Si0.5Ge0.5(100)-(2×1), with one H on each dimer atom, etch step (*Ge)2(*SiH)GeF + HF(g) + H2O(g) → (*Ge)(*SiH)GeF2 + *GeH + H2O(g) (HF breaking the Ge-Ge back bond, with H2O as the proton's relay), 1.22 nm² surface cell by HSE06-D3(BJ)//r²SCAN+rVV10 (remark: r2SCAN+rVV10 missed its lab check on barriers; one random arrangement of the alloy) -> activation energy from the adsorbed state 1.79 eV, energy of the transition state relative to the isolated reactants 0.84 eV, reverse barrier from the adsorbed products 1.10 eV